First-principles data

According to r2SCAN, Th2Al2O5S2 (space group No. 139) has a bulk modulus of 131 GPa.
At the r2SCAN level, YNa2SbO (space group No. 123) shows a net magnetic moment μ of 0.00 μ_B/atom.
At the r2SCAN level, χ-Co3W shows a bulk modulus of 254 GPa.
According to r2SCAN+rVV10, HfSe2(0001) (space group No. 166) has a surface formation energy of 0.14 J m-2.
At the r2SCAN level, ordered Ga1.5Al0.5O3 (space group No. 148) shows a bulk modulus of 217 GPa.
According to r2SCAN, for the best-conducting or the mean polarisation, Ti5Ge2N8 (space group No. 166) has a lowest plasmon energy ħω_p (highest-conductivity or averaged polarization) of 1.98 eV.
At the r2SCAN+rVV10 level, MoHg3O4 (space group No. 13) (remark: without LO-TO splitting) shows a highest-frequency Γ mode without LO–TO splitting of 894 cm^-1.
According to r2SCAN's bands fitted to HSE06's (with spin-orbit coupling), ordered KAs0.5P0.5 (space group No. 19) (temperature: 600, bands: hse06, carriers: electrons, doping: 19) has a bandgap of the input band structure (HSE06 with SOC) of 1.54 eV.
According to r2SCAN+rVV10, from the optical spectrum, Th4As5S3 (space group P4mm) has a conduction-electron plasma energy of 5.12 eV.
At the r2SCAN+rVV10 level, MgSb (space group No. 61) shows a net magnetic moment μ of 0.00 μ_B/atom.
According to r2SCAN, NbZnMgO2F3 (space group No. 31) (temperature: 300) has a lattice contribution to the thermal conductivity at 300 K, maximized over direction (Boltzmann equation, r2SCAN functional) of 12.65 W/m-K, an average lattice thermal conductivity κL at 300 K without isotope scattering (Boltzmann transport equation, r2SCAN) of 7.63 W/m-K, a 4-phonon to total scattering rate ratio for heat-carrying modes (phonon BTE, r2SCAN, 300 K) of 10.6 %, a thermal-conductivity-weighted median phonon mean free path at 300 K from r2SCAN BTE calculations of 10.8 nm, a r2SCAN phonon thermal conductivity in the a direction at 300 K from Boltzmann transport theory of 12.65 W/m-K and a κL along b at 300 K (r2SCAN, phonon BTE) of 1.93 W/m-K.
According to PBEsol, MoNb4Hf (space group No. 123) has a shear elastic modulus of 49 GPa and a modulus of elasticity of 135 GPa.
At the r2SCAN+rVV10 level, BiAsTe3 (space group No. 160) shows a bulk modulus of 31 GPa.
At the r2SCAN+U level, RhAu2FeO4 (space group No. 10) shows a cell volume per atom of 12.6 A^3/atom.
According to r2SCAN, Zr6BeCl12 (space group No. 148) has a ρ_calc of 3.33 g/cm^3, a signed distance to the hull of all other phases (positive above) of -27 meV atom⁻¹ and a crystal binding energy relative to isolated atoms of 4.71 eV atom⁻¹.
At the G0W0 from r2SCAN level, NaDy2TaO6 (space group R3) (gap: G0W0) (remark: 4f levels left out) shows a calculated minimum direct G0W0 band gap without excitonic effects of 6.29 eV.